DFT results

[r2SCAN meta-GGA] elemental ruthenium [P63/mmc, no. 194], decohesion at a (0001) layer of nickel atoms substituting for ruthenium, 3.95 Ni per nm² or 1 per 4 primitive cells of the plane, neutral cell, cut between atomic planes 2.13 Å apart (remark: this method missed its lab check): E_seg per Ni atom (bulk → relaxed cleavage surface, negative values weaken cohesion) = -0.53 eV, relative change in relaxed cleavage energy compared with the pristine crystal = -5.9 %